Task: estimate the PET-OMat-S (machine-learned potential) result for a two-dimensional structure of WTeSe.
Answer: min. optical phonon freq. at Γ (imag. as negative) 77.37 cm⁻¹

Task: estimate the DFT-r2SCAN result for Sr3Si2Sb4 (C2/c) (remark: doubtful).
Answer: electron effective mass 0.49 m_0